According to PBEsol, BaSr3Zn2 (No. 99) (+2% uniaxial strain along [001], other dimensions held) has a DOS within ~0.2 eV of EF of 0.817 states/eV per atom, a strain energy of 1.564 meV/atom and an applied uniaxial stress (σ > 0 for tension) of 0.653 GPa.